compound	case	method	remark	result
clean Ir(111)	reaction MoF6 → MoF5* + F*, 1.02 nm² periodic slab model	r2SCAN+rVV10	this method missed its lab check on barriers; a higher saddle may lie on the way; the adsorbed molecule has a nearly broken bond; the saddle may be that of another motion	activation barrier (from the adsorbed state) 0.21 eV
bare noncrystalline HfO₂	reaction RuCp2 → Ru(C5H5)* + C5H5* (RuCp2 = bis(cyclopentadienyl)ruthenium), 1.19 nm² periodic slab model	ωB97M-V//r2SCAN+rVV10	r2SCAN+rVV10 missed its lab check on barriers; an approximate top, which may be no true saddle; one patch of a glass that a learned potential made	activation barrier (from the adsorbed state) 1.83 eV; transition-state energy (relative to the separated reactants) 0.59 eV